Calculated properties

3C-carborundum in F-43m, Mn<sub>Si</sub> center, 3C polytype, charge 0, spin 3/2, about Cs symmetry, nucleus: Si with 4 C at 1.85 to 1.89 Å, 3.13 Å from the atom with the most spin
functional: r2SCAN on HSE06 geometries
remark: the isotropic part lacks core polarization
isotropic ²⁹Si hyperfine parameter A<sub>iso</sub>: -12.7 MHz
silicon-29 dipolar hyperfine coupling constant (A∥ − A<sub>iso</sub>)/2: -0.91 MHz

copper in Fm-3m, Ir_Cu-H_i pair, supercell with 108 lattice sites
functional: PBEsol on rescaled r2SCAN geometries
remark: not checked against measurements; only an order of magnitude, with no vibrational entropy
log₁₀ K<sub>eq</sub> for the pairing reaction X + Y ⇌ XY at 100 °C (dilute limit, concentrations normalized per host atom): 2.6
log₁₀ K<sub>eq</sub> for the pairing reaction X + Y ⇌ XY at 400 °C (dilute limit, concentrations normalized per host atom): 2.0

CH<sub>3</sub> on Al/Rh-terminated RhAl(110) at an initial Al adatom coverage of 15.8 × 10¹⁴ cm⁻², lateral cell area: 1.01 nm²
functional: rev-vdW-DF2
remark: this method missed its lab check on clean surfaces; the surface itself rearranges
adsorption energy E<sub>ads</sub> (negative = bound): -2.38 eV
change in E<sub>ads</sub> with respect to the pristine surface (positive = less strongly bound): -0.45 eV

β-Si<sub>3</sub>N<sub>4</sub>(0001) with NH<sub>2</sub> and NH coverages of 6.0 and 6.0 nm⁻², etch step (*N)2(*NH)Si(OH) + H2O(g) + NH3(g) → (*N)2Si(OH)2···*NH2 + NH3(g) (H2O adding across the Si-N back bond (to *NH), with NH3 as the proton's relay), 1.50 nm² slab model
functional: HSE06-D3(BJ)//r2SCAN+rVV10 with a CCSD(T) cluster correction
remark: r2SCAN+rVV10 missed its lab check on barriers; a higher saddle may lie on the way; a lower path may exist; the saddle covers only a later part of the step; the saddle covers only part of the step
reverse barrier height measured from the adsorbed product state: 1.11 eV